{"formula": "Si solute at the Σ19(116)[1-10] symmetric tilt GB in bcc Mo", "case": "substitutional solute on the Mo site, 3.27 atoms nm⁻²", "xc": "r2SCAN", "nearest-neighbour Si–Mo spacing (minimum) [Å]": 2.50, "net Bader charge of the Si solute atom [e]": -0.64, "solute-induced expansion normal to the boundary (relative to the clean boundary) [Å]": -0.27}